Computed values

With r2SCAN, we obtain for V2Mo6Al (space group C2/m) a volume of 15.0 A^3/atom.

With r2SCAN+rVV10, we obtain for triclinic KAg2CeCl8 (space group P-1) a volume of 27.3 A^3/atom.

With r2SCAN, we obtain for cubic CrCoRuAl (space group F-43m) a net spin moment of 0.00 μ_B/atom.

Calculations on trigonal NiPdV2O8 (space group P-3m1) with r2SCAN+U yield a formation energy per atom of -1.58 eV atom⁻¹.

With r2SCAN, we obtain for tetragonal Ca2Cu4Zn3Ga (space group P-4m2) an unscreened plasma energy of the conduction electrons of 5.79 eV, a smallest principal Drude plasma energy ħω_p of 4.75 eV, a lowest plasmon energy of 11.65 eV, a localized surface plasmon resonance quality factor −ε_1/ε_2 at 633 nm of 2.0, a solar-weighted absorptance of an optically thick sample of 20 % and a visible transmittance T_vis at a film thickness of 10 nm of 36 %.

With r2SCAN+rVV10, we obtain for K2NaAlSb2 (space group Ibam) a pressure derivative of the band gap of 43.0 meV/GPa, a calculated derivative of the band gap with respect to ln V of -0.96 eV, a calculated volume deformation potential of the minimum direct band gap of -0.48 eV and a B of 22.2 GPa.

With r2SCAN+rVV10, we obtain for rhombohedral La8As3NS3 (space group R-3m) a number of 5d electrons per lanthanum atom in filled states of 1.9, a band center ε_5d − E_F of occupied La states of -2.47 eV, a number of 4f electrons per lanthanum atom in filled states of 0.2, a band center ε_4f − E_F of occupied La states of -2.27 eV, a number of 4s electrons per arsenic atom in filled states of 1.4 and a band center ε_4s − E_F of occupied As states of -10.38 eV.

Calculations on monoclinic Ca6Bi2PS (space group P2_1/c) with r2SCAN+rVV10 yield a volume of 30.2 A^3/atom.

Calculations on In3Ga (space group Cmcm) with r2SCAN yield an unscreened plasma frequency of 8.52 eV, a root mean square (RMS) electron velocity on the Fermi surface of 12.5 ×10⁵ m/s, a λ × ρ_0 of 8.99 ×10⁻¹⁶ Ω m², a minimum plasma frequency of 8.35 eV, a highest plasma frequency ω_p in any direction of 8.60 eV and a ρλ product along the best axis of 8.74 ×10⁻¹⁶ Ω m².

Calculations on monoclinic TlGdP2S6 (space group P2_1) with r2SCAN+rVV10 yield a magnetization of 0.35 T.

With r2SCAN, we obtain for tetragonal Sc2RuGe (space group P4/mmm) a density of electronic states at ε_F of 0.31 per eV per atom.

Calculations on tetragonal LiSiBS4 (space group I-4) with r2SCAN shifted to the HSE06 gap yield a n_∞ of 2.25, an electronic dielectric constant of 5.05, a 589 nm refractive index of 2.32, a long-wavelength birefringence of 0.026, an optical birefringence at 589 nm of 0.025 and a constringence of 23.

Calculations on monoclinic Rb2TeF7 (space group C2/c) with r2SCAN shifted to the HSE06 gap yield a n_∞ of 1.59, an electronic dielectric constant of 2.52, a 589 nm refractive index of 1.46, a long-wavelength birefringence of 0.036, an optical birefringence at 589 nm of 0.146 and a direct absorption edge (α = 1 μm⁻¹) of 1.70 eV.

Calculations on tetragonal Tl2Ag2TiS4 (space group P4_2/mcm) with r2SCAN+rVV10 yield an E above hull of 0.0 meV per atom, a cohesive energy E_c of 3.86 eV atom⁻¹, a mass per unit volume of 5.98 g/cc and an E_form (SOC) of -0.684 eV atom⁻¹.

Calculations on hexagonal Sc6FeIn2 (space group P-62m) with r2SCAN yield an unscreened plasma energy of the conduction electrons of 2.51 eV, a smallest principal Drude plasma energy ħω_p of 1.35 eV, a lowest plasmon energy of 13.14 eV, a solar-weighted absorptance of an optically thick sample of 48 %, a visible transmittance T_vis at a film thickness of 10 nm of 35 % and a spectral width of the hyperbolic regime of 0.00 eV.

Calculations on Co2Ni5Pt2 (space group C2/m) with r2SCAN yield a magnetization of 0.93 T and a spin polarization P at the Fermi energy of -73 %.